First-principles data

formula; space group; system; theory; result
ordered WS1.25Se0.75; Pm, no. 6; neutral V_W defect (site 2 of 4), supercell of 24 atoms; HSE06; theoretical gap between the highest occupied and lowest unoccupied levels 0.092 eV
hexagonal La2O3; P-3m1; (0001) surface, 12.1 Å film; MACE-MPA-0 (machine-learned potential); surface formation energy 0.66 J/m^2